Within r2SCAN meta-GGA, a neutral native indium interstitial in trigonal AgIn5Y3 (P31m) (27-atom cell) is found to have a maximum host-atom displacement of 2.045 Å. The (1 0 0) facet of monoclinic AuCl2K (C2/m) (8.1 Å film) was studied in r2SCAN meta-GGA, where its surface energy equals 0.08 J/m^2. Within GGA-PBEsol, a neutral P-on-N antisite in Ga4NP3 (P3m1) (32-atom cell, from the pure elements) is found to have an E_f of -0.98 eV. Within GGA-PBEsol, the (10-10) facet of hexagonal Ge2RuSc6 (P-62m) (12.5 Å film) is found to have a DOS near EF (about ±0.2 eV) of 0.936 states/eV per atom. A 2D sheet of rhombohedral At2Pb (R-3m) (2 layers) was studied in HSE06 hybrid DFT, where its ionization potential equals 6.26 eV. Within r2SCAN meta-GGA, the (111) surface of Ni (Fm-3m) (6.0 Å film) is found to have a magnetic moment of 0.85 μ_B/atom. Within MACE-MPA-0 (machine-learned potential), CoNi3Al3 (Imm2) is found to have an atomic volume of 12.2 A^3/atom. Within PBEsol+SOC, the (1 1 0) facet of tetragonal CoCuNiTi (P4mm) (6.3 Å film) is found to have a WF of 4.72 eV. La2BiO2 (Fmmm) was studied in GGA-PBEsol, where its atomic volume equals 22.8 A^3/atom. Within r2SCAN meta-GGA, gallium substituting for indium (site 1 of 2) in monoclinic BIn4Sb5 (Cm) (1 in 12) is found to have a substitution energy of 0.02 eV. The (1 1 0) facet of tetragonal CoTi4Zr (P4/mmm) (8.3 Å film) was studied in GGA-PBEsol, where its surface energy equals 1.87 J/m^2. rhombohedral Co2Ir2Ru (R-3m) was studied in GGA-PBEsol, where its elastic stiffness c13 equals 137.5 GPa, its elastic stiffness c33 equals 576.5 GPa, its elastic stiffness c44 equals 159.6 GPa, its highest spin moment of any atom equals 1.280 Bohr magnetons, its Poisson's ratio νH in the Hill approximation equals 0.246 and its polycrystalline longitudinal elastic wave velocity vl equals 5.861 km/s. Within r2SCAN+rVV10, aluminum substituting for cobalt in trigonal CoCuPdSn (P3m1) (1 in 9) is found to have a DOS near EF (about ±0.4 eV) of 0.735 states/eV per atom. The neutral hydrogen interstitial in orthorhombic Ag14AuZn (Amm2) (32-atom cell) was studied in r2SCAN meta-GGA, where its maximum host-atom displacement equals 0.048 Å. The neutral cadmium vacancy (next to 4 Se) in rhombohedral Cd5MgS2Se4 (R3) (24-atom cell) was studied in optB88-vdW (remark: doubtful: the moment doesn't fit the electron count, so bands are partly filled on this k-mesh), where its calculated widest gap in the density of states around EF equals 0.864 eV and its calculated E_LUMO − E_HOMO equals 0.000 eV. Co3Pd2 (P-6m2) was studied in HSE06 hybrid DFT, where its DOS near EF (about ±0.4 eV) equals 0.470 states/eV per atom, its DOS spin polarization near EF equals -53.65 % and its highest spin moment of any atom equals 2.372 Bohr magnetons. Within GGA-PBEsol, beryllium substituting for platinum in trigonal PtTe2 (P-3m1) (1 in 9) is found to have a DOS near EF (about ±0.4 eV) of 0.371 states/eV per atom. Within HSE06 hybrid DFT, the (10-10) facet of hexagonal Al3Ga2RuSc3 (P-62m) (22.9 Å film) (remark: doubtful: it includes the strain energy of another functional's geometry) is found to have a surface energy of 1.67 J/m^2. Within r2SCAN meta-GGA, the neutral lanthanum vacancy in hexagonal GaLa3MnS7 (P63) (24-atom cell) (remark: not the ground state) is found to have an average outward breathing displacement of the defect's nearest neighbours of 0.045 Å and a maximum host-atom displacement of 0.307 Å. Within optPBE-vdW, hexagonal Ge2SiTi3Zr3 (P-62m) is found to have a DOS near EF (about ±0.2 eV) of 0.655 states/eV per atom. monoclinic Hg2SSeTe6Zn6 (Cm) was studied in r2SCAN meta-GGA, where its calculated band gap equals 0.56 eV. The (1 1 0) facet of tetragonal NbSbTi2 (P4/mmm) (12.2 Å film) was studied in rev-vdW-DF2, where its DOS near EF (about ±0.2 eV) equals 0.919 states/eV per atom. Within HSE06 hybrid DFT, orthorhombic O2Sr (Cmcm) is found to have a calculated widest gap in the density of states around EF of 4.446 eV and a calculated E_LUMO − E_HOMO of 4.446 eV. Within r2SCAN meta-GGA, a 2D sheet of monoclinic S2Se2SnZr (Cm) (2 layers) (remark: doubtful: the gap is so narrow that the bands may be crossed or inverted) is found to have a calculated minimum direct band gap of 0.656 eV.